Calculated properties

## YZrZn2 in P4/mmm, (110) surface, 4.8 Å slab
r2SCAN results
surface energy per unit area: 1.46 J/m²

## Ba2Pt6SiAs in R-3m, (11-20) surface, 6.7 Å slab
PBEsol results
D(E) averaged from about 0.2 eV below to about 0.2 eV above E_F: 0.548 states/eV per atom

## ScPtZn in Cmcm, neutral B in an interstitial position (B(i)), 36-atom cell, μ_i = μ_i(pure element)
PBEsol results
ΔE_f: 1.46 eV

## Ni2CuAl3 in P21/m, neutral Cu-on-Ni antisite (site 1 of 2), 24-atom cell, from the pure elements
LDA results
remark: doubtful: it includes the strain energy of another functional's geometry
ΔE_f: 0.96 eV